formula	case	method	remark	log10 of the rate constant of the reaction from the adsorbed state in s⁻¹ (250 °C)
amorphous HfO2 with 6.7 OH/nm²	reaction [C3H3N2]H* + HfCl4 → [C3H3N2]HfCl3* + HCl at a full inhibitor layer of imidazole (bound by imidazole + OH* → C3H3N2* + H2O; 3.3 per nm²), 1.19 nm² cell, gas at 10 Pa	transition-state theory on HSE06-D3(BJ)//r2SCAN+rVV10	not checked against measurements; an unconfirmed saddle; one patch of a glass that a learned potential made; with estimated vibrations	-9.0